Simulation summary

| Formula | System | Method | Remark | Principal ¹³C hyperfine value (smallest in size) [MHz] | Principal ¹³C hyperfine value (middle in size) [MHz] | Principal ¹³C hyperfine value (largest in size) [MHz] | Core-polarization part of the isotropic ¹³C hyperfine coupling [MHz] |
|---|---|---|---|---|---|---|---|
| beta-SiC | O substitutional on C, 3C polytype, charge +1, spin 1/2, about Td symmetry, nucleus: C with 4 Si at 1.88 to 1.89 Å, 3.59 Å from the atom with the most spin, mean of 6 alike | HSE06 hybrid DFT | the cell is far too small for this state | 17.4 | 17.5 | 17.5 | 0.57 |